Computed values

[PBEsol+DMFT] ordered HgW₀.₅Mo₀.₅N₂ in P6̄m2: largest lasting magnetic moment of any d shell in the paramagnetic regime = 0.101 Bohr magnetons, largest unscreened (instantaneous) d-shell local moment = 1.672 Bohr magnetons, quasiparticle mass enhancement = 1.030
[PBEsol+DMFT] VP in Pnma: largest lasting magnetic moment of any d shell in the paramagnetic regime = 0.172 Bohr magnetons, largest unscreened (instantaneous) d-shell local moment = 1.853 Bohr magnetons, quasiparticle mass enhancement = 1.260
[PBEsol+DMFT] CrRu3 in Pm-3m: largest lasting magnetic moment of any d shell in the paramagnetic regime = 0.530 Bohr magnetons, largest unscreened (instantaneous) d-shell local moment = 2.160 Bohr magnetons, quasiparticle mass enhancement = 1.336
[PBEsol+DMFT] Pt4Pd6LiCu in I4/mmm: largest lasting magnetic moment of any d shell in the paramagnetic regime = 0.118 Bohr magnetons, largest unscreened (instantaneous) d-shell local moment = 0.786 Bohr magnetons, quasiparticle mass enhancement = 1.067
[PBEsol+DMFT] ZrMn₂O₆ in P3̄1m (remark: not the ground state): largest lasting magnetic moment of any d shell in the paramagnetic regime = 2.910 Bohr magnetons, largest unscreened (instantaneous) d-shell local moment = 3.113 Bohr magnetons
[PBEsol+DMFT] TiPdIn in Cmcm: largest lasting magnetic moment of any d shell in the paramagnetic regime = 0.453 Bohr magnetons, largest unscreened (instantaneous) d-shell local moment = 1.685 Bohr magnetons, quasiparticle mass enhancement = 1.445
[PBEsol+DMFT] LiFe₂IO₆ in R3: largest lasting magnetic moment of any d shell in the paramagnetic regime = 4.702 Bohr magnetons, largest unscreened (instantaneous) d-shell local moment = 4.730 Bohr magnetons
[PBEsol+DMFT] A15 V₃Ga in Pm3̄n, -3% biaxial strain in the (001) plane: largest lasting magnetic moment of any d shell in the paramagnetic regime = 0.397 Bohr magnetons, largest unscreened (instantaneous) d-shell local moment = 1.916 Bohr magnetons, quasiparticle mass enhancement = 1.348
[PBEsol+DMFT] TiW3 in P4/nmm: largest lasting magnetic moment of any d shell in the paramagnetic regime = 0.245 Bohr magnetons, largest unscreened (instantaneous) d-shell local moment = 1.637 Bohr magnetons, quasiparticle mass enhancement = 1.118
[PBEsol+DMFT] CrNi5 in P-62m: largest lasting magnetic moment of any d shell in the paramagnetic regime = 2.174 Bohr magnetons, largest unscreened (instantaneous) d-shell local moment = 2.914 Bohr magnetons, quasiparticle mass enhancement = 2.519
[PBEsol+DMFT] Rh₂ZnIn in P4/mmm, -2% biaxial strain in the (110) plane: largest lasting magnetic moment of any d shell in the paramagnetic regime = 0.038 Bohr magnetons, largest unscreened (instantaneous) d-shell local moment = 1.103 Bohr magnetons, quasiparticle mass enhancement = 1.136
[PBEsol+DMFT] Hf2MnIr in I4/mmm: largest lasting magnetic moment of any d shell in the paramagnetic regime = 0.126 Bohr magnetons, largest unscreened (instantaneous) d-shell local moment = 1.739 Bohr magnetons, quasiparticle mass enhancement = 1.176
[PBEsol+DMFT] TiSi₂C₃ in P3m1, -2% uniaxial strain along [0001]: largest lasting magnetic moment of any d shell in the paramagnetic regime = 0.000 Bohr magnetons, largest unscreened (instantaneous) d-shell local moment = 1.464 Bohr magnetons
[PBEsol+DMFT] Ta₄CoSi in I422: largest lasting magnetic moment of any d shell in the paramagnetic regime = 0.139 Bohr magnetons, largest unscreened (instantaneous) d-shell local moment = 1.468 Bohr magnetons, quasiparticle mass enhancement = 1.068
[PBEsol+DMFT] VSTe in P6̄m2: largest lasting magnetic moment of any d shell in the paramagnetic regime = 0.756 Bohr magnetons, largest unscreened (instantaneous) d-shell local moment = 2.008 Bohr magnetons, quasiparticle mass enhancement = 1.598
[PBEsol+DMFT] PdPt₃Ag₂Ga₂ in I4mm: largest lasting magnetic moment of any d shell in the paramagnetic regime = 0.015 Bohr magnetons, largest unscreened (instantaneous) d-shell local moment = 0.695 Bohr magnetons, quasiparticle mass enhancement = 1.004